Formula & System & Functional & Remark & Result \\
\hline
gaseous FeF2(CO)3⁻ & doublet, anion of: tricarbonyldifluoroiron & ωB97X-D3(BJ) & a ground state's spin is unsure & q_Hirshfeld(Fe) 0.01 e; Hirshfeld (stockholder) charge of each F atom -0.40 e; minimum Hirshfeld fragment charge of one carbonyl ligand -0.09 e; highest Hirshfeld charge on any carbonyl ligand -0.03 e; Fe Hirshfeld spin population 1.00; per-atom F Hirshfeld spin population 0.02 \\
gaseous FeCp(CO)2⁺ & triplet, cation of: dicarbonyl(cyclopentadienyl)iron & ωB97X-D3(BJ) & - & q_Hirshfeld(Fe) 0.23 e; Hirshfeld (stockholder) charge of coordinated cyclopentadienyl 0.37 e; stockholder (Hirshfeld) charge on each carbon monoxide ligand 0.20 e; Fe Hirshfeld spin population 1.91; Hirshfeld ρ_spin(Cp) 0.02; net spin population on each carbon monoxide ligand by Hirshfeld partitioning 0.03 \\
gaseous FeI2(CO)3⁻ & doublet, anion of: tricarbonyldiiodoiron & ωB97X-D3(BJ) & - & q_Hirshfeld(Fe) -0.10 e; Hirshfeld (stockholder) charge of each I atom -0.36 e; minimum Hirshfeld fragment charge of one carbonyl ligand -0.10 e; highest Hirshfeld charge on any carbonyl ligand -0.04 e; Fe Hirshfeld spin population 1.00; per-atom I Hirshfeld spin population 0.04 \\
gaseous FeMe⁺ & quintet, cation of: methyliron & ωB97X-D3(BJ) & - & q_Hirshfeld(Fe) 0.93 e; q_Hirshfeld(CH₃) 0.07 e; Fe Hirshfeld spin population 3.83; methyl Hirshfeld spin population 0.17 \\
gaseous FeH2(CO) & name: carbonyldihydridoiron & ωB97X-D3(BJ) & a ground state's spin is unsure & q_Hirshfeld(Fe) 0.24 e; Hirshfeld (stockholder) charge of each H atom -0.19 e; Hirshfeld charge on the CO ligand 0.14 e; Fe Hirshfeld spin population 3.78; per-atom H Hirshfeld spin population 0.06; Hirshfeld spin population on the carbonyl ligand 0.09 \\
gaseous FeF2(CO)2 & name: dicarbonyldifluoroiron & ωB97X-D3(BJ) & - & q_Hirshfeld(Fe) 0.38 e; Hirshfeld (stockholder) charge of each F atom -0.35 e; stockholder (Hirshfeld) charge on each carbon monoxide ligand 0.16 e; Fe Hirshfeld spin population 3.60; per-atom F Hirshfeld spin population 0.16; net spin population on each carbon monoxide ligand by Hirshfeld partitioning 0.03 \\
gaseous Fe(CO)2⁻ & doublet, anion of: dicarbonyliron & ωB97X-D3(BJ) & a ground state's spin is unsure & q_Hirshfeld(Fe) -0.20 e; stockholder (Hirshfeld) charge on each carbon monoxide ligand -0.40 e; Fe Hirshfeld spin population 2.14; net spin population on each carbon monoxide ligand by Hirshfeld partitioning -0.57 \\
gaseous Fe(CO)4(NCMe) & name: (acetonitrile)tetracarbonyliron & ωB97X-D3(BJ) & - & q_Hirshfeld(Fe) -0.07 e; minimum Hirshfeld fragment charge of one carbonyl ligand -0.05 e; highest Hirshfeld charge on any carbonyl ligand 0.00 e; Hirshfeld charge on the acetonitrile ligand 0.23 e \\
gaseous Fe(CO)(NO) & name: carbonyl(nitrosyl)iron & ωB97X-D3(BJ) & - & q_Hirshfeld(Fe) 0.28 e; Hirshfeld charge on the CO ligand -0.04 e; Hirshfeld charge on the nitrosyl ligand -0.24 e; Fe Hirshfeld spin population 2.54; Hirshfeld spin population on the carbonyl ligand -0.14; Hirshfeld spin population on the nitrosyl ligand -1.40 \\
gaseous FeH(CO)3 & name: tricarbonylhydridoiron & ωB97X-D3(BJ) & - & q_Hirshfeld(Fe) 0.05 e; q_Hirshfeld(H) -0.08 e; minimum Hirshfeld fragment charge of one carbonyl ligand -0.01 e; highest Hirshfeld charge on any carbonyl ligand 0.02 e; Fe Hirshfeld spin population 1.12; H Hirshfeld spin population -0.02 \\
gaseous FeCpH⁺ & quartet, rearranged, cation of: (cyclopentadienyl)hydridoiron & ωB97X-D3(BJ) & - & q_Hirshfeld(Fe) 0.57 e; Fe Hirshfeld spin population 2.92 \\
gaseous Fe(NO)2⁺ & doublet, cation of: dinitrosyliron & ωB97X-D3(BJ) & - & q_Hirshfeld(Fe) 0.66 e; Hirshfeld charge on each nitrosyl ligand 0.17 e; Fe Hirshfeld spin population 2.88; Hirshfeld spin population on each nitrosyl ligand -0.94 \\